Q: What does rev-vdW-DF2 give for a (0 1 0)-oriented WTiB2 surface (Pmc21, No. 26) (4.5 Å thick film)?
A: The average DOS within approximately ±0.2 eV of the Fermi level is 0.548 states/eV per atom.

Task: estimate the DFT-PBEsol result for Ag2In3 (C2/m).
Answer: average DOS within approximately ±0.2 eV of the Fermi level 0.356 states/eV per atom

Q: What does r2SCAN+SOC give for the (100) surface of WPtAu (P4/nmm) (6.9 Å film)?
A: The average DOS within approximately ±0.2 eV of the Fermi level is 0.660 states/eV per atom.

Task: estimate the DFT-r2SCAN result for a (11-20)-oriented MoCrCN surface (P-3m1, No. 164) (5.5 Å thick film) (remark: doubtful).
Answer: average DOS within approximately ±0.2 eV of the Fermi level 0.459 states/eV per atom and spin polarisation near the Fermi level 18.80 %